Calculated properties

DD-PBE0 predicts that Se_O in AgNCO (P2_1/m) (substituted fraction x = 1/8) has a calculated widest gap near the Fermi level of 4.928 eV and a calculated gap between filled and empty levels of 4.928 eV.

GGA-PBEsol predicts that the (100) surface plane of Ru2CoNiAl4 (I4/mmm) (t_film = 4.2 Å) has a density of states within about 0.2 eV of the Fermi level of 1.236 states/eV per atom.

GGA-PBEsol gives neutral Cr_In (6-fold site) in CrIn2Se4 (Imma) (vs. pure elements, 28 atoms/cell) a formation energy of 0.05 eV.

HISS predicts that NaRuBi2O6 (P2_1/c) (remark: not the ground state) has a largest spin moment on one atom of 1.907 μB.

GGA-PBEsol gives erbium substituting for tin in ilmenite CdO3Sn (substituted fraction x = 1/8) a lattice constant a of 5.505 Å, a lattice constant c of 14.94 Å, a mean distance from the doped site to its 6 nearest neighbours of 2.174 Å and a change in volume per atom of 0.718 %.

SCAN+rVV10 gives Zr_Cu in delafossite copper gallium oxide (R-3m) (x_Zr = 14.3%) (remark: doubtful: the moment doesn't fit the electron count, so bands are partly filled on this k-mesh) a net spin moment of the cell of 2.53 μB and a largest spin moment on one atom of 0.949 μB.

GGA-PBEsol predicts that neutral Va_Cs in CsIrS2 (P6_3/mmc) (cell size N_atoms = 32) has a calculated widest gap near the Fermi level of 1.193 eV and a calculated gap between filled and empty levels of 0.000 eV.

GGA-PBEsol gives Mn substituting for Sc (site 2 of 2) in Sc2PbHfO6 (R3) (1 in 8) a substitution energy of 5.51 eV.

GGA-PBEsol predicts that AgBS2 (I-42d) has a formation energy of -0.29 eV/atom.

optB88-vdW predicts that neutral Li_i in Sn3Si13 (Cm) (Si-rich limit, 32-atom supercell) (remark: doubtful: it includes the strain energy of another functional's geometry) has a formation energy of 0.52 eV.

r²SCAN predicts that the (010) surface plane of cobalt phosphosulfide (Pmn2_1) (t_film = 13.1 Å) (remark: doubtful) has a work function of 5.18 eV.

GGA-PBEsol predicts that the (010) surface plane of Mg5Rh6Te (Cmmm) (t_film = 6.6 Å) has a calculated band gap of 0.00 eV.

GGA-PBEsol predicts that Sn_Sb (site 2 of 2) in CsNaMg2Sb2 (P4mm) (substituted fraction x = 1/8) has a substitution energy of 1.35 eV.

GGA-PBEsol gives the (110) surface plane of CaY2Cu (P4/mmm) (t_film = 4.9 Å) a work function of 2.97 eV.

GGA-PBEsol predicts that Cd substituting for Pt in PtS (P42/mmc) (1 in 16) has a substitution energy of 0.20 eV.

GGA-PBEsol gives the (10-10) surface plane of Ti5V7 (P-3m1) (t_film = 4.3 Å) a density of states within about 0.2 eV of the Fermi level of 1.687 states/eV per atom.